Calculated properties

[r²SCAN+rVV10] GaYI (P-3m1): width of the energy window where the principal components of Re ε differ in sign = 0.00 eV, C*ab = 11, perceptual lightness L* = 71, a* = 2, CIELAB b* = 10, planar-surface αs = 62 %
[DFT (r2SCAN)] RuScSi (P-62m): width of the energy window where the principal components of Re ε differ in sign = 0.17 eV, C*ab = 6, perceptual lightness L* = 76, a* = 6, CIELAB b* = 1, minimum ħω_p over polarizations = 1.00 eV
[DFT (r2SCAN)] ScIr3C (Pm-3m): width of the energy window where the principal components of Re ε differ in sign = 0.00 eV, C*ab = 6, perceptual lightness L* = 76, a* = -3, CIELAB b* = -5, minimum ħω_p over polarizations = 2.14 eV
[DFT (r2SCAN)] Ir2AgS4 (Fd-3m): width of the energy window where the principal components of Re ε differ in sign = 0.00 eV, C*ab = 6, perceptual lightness L* = 62, a* = 0.00, CIELAB b* = -6, minimum ħω_p over polarizations = 2.10 eV
[DFT (r2SCAN)] Nb3CP (Cmcm): width of the energy window where the principal components of Re ε differ in sign = 0.00 eV, C*ab = 1, perceptual lightness L* = 78, a* = 0.00, CIELAB b* = 1, minimum ħω_p over polarizations = 3.49 eV
[DFT (r2SCAN)] WMgB4 (P6/mmm): width of the energy window where the principal components of Re ε differ in sign = 0.00 eV, C*ab = 10, perceptual lightness L* = 74, a* = 9, CIELAB b* = 6, minimum ħω_p over polarizations = 3.32 eV
[DFT (r2SCAN)] Ni2Zr3Sc (Pmc2_1): width of the energy window where the principal components of Re ε differ in sign = 0.00 eV, C*ab = 2, perceptual lightness L* = 75, a* = 2, CIELAB b* = -1, minimum ħω_p over polarizations = 1.76 eV
[DFT (r2SCAN)] CaZn2Ge2 (I4/mmm): width of the energy window where the principal components of Re ε differ in sign = 0.00 eV, C*ab = 4, perceptual lightness L* = 78, a* = 2, CIELAB b* = -4, minimum ħω_p over polarizations = 3.54 eV
[DFT (r2SCAN)] Pt2CaSi (I4/mcm): width of the energy window where the principal components of Re ε differ in sign = 0.00 eV, C*ab = 4, perceptual lightness L* = 78, a* = 2, CIELAB b* = -3, minimum ħω_p over polarizations = 3.40 eV
[DFT (r2SCAN)] Th3Ru (I-42m): width of the energy window where the principal components of Re ε differ in sign = 0.00 eV, C*ab = 3, perceptual lightness L* = 87, a* = 0.00, CIELAB b* = 3, minimum ħω_p over polarizations = 2.04 eV
[DFT (r2SCAN)] ZnPd3Sb8 (R-3): width of the energy window where the principal components of Re ε differ in sign = 0.00 eV, C*ab = 2, perceptual lightness L* = 83, a* = -1, CIELAB b* = -1, minimum ħω_p over polarizations = 3.84 eV
[r²SCAN+rVV10] TaBiS2 (P6_3/mmc): width of the energy window where the principal components of Re ε differ in sign = 0.56 eV, C*ab = 6, perceptual lightness L* = 70, a* = 6, CIELAB b* = 1, planar-surface αs = 46 %
[r²SCAN+rVV10] ZnPtMg2 (Fm-3m): width of the energy window where the principal components of Re ε differ in sign = 0.00 eV, C*ab = 4, perceptual lightness L* = 91, a* = -4, CIELAB b* = 1, minimum ħω_p over polarizations = 7.95 eV
[r²SCAN+rVV10] SnIn4 (I4/m): width of the energy window where the principal components of Re ε differ in sign = 0.00 eV, C*ab = 0.00, perceptual lightness L* = 95, a* = 0.00, CIELAB b* = 0.00, minimum ħω_p over polarizations = 9.16 eV
[DFT (r2SCAN)] MgPd4Al2Si (P4/mmm): width of the energy window where the principal components of Re ε differ in sign = 0.00 eV, C*ab = 23, perceptual lightness L* = 69, a* = 22, CIELAB b* = 6, minimum ħω_p over polarizations = 7.31 eV
[DFT (r2SCAN)] TaWSi4 (Cmmm): width of the energy window where the principal components of Re ε differ in sign = 0.00 eV, C*ab = 3, perceptual lightness L* = 76, a* = -3, CIELAB b* = 1, minimum ħω_p over polarizations = 3.63 eV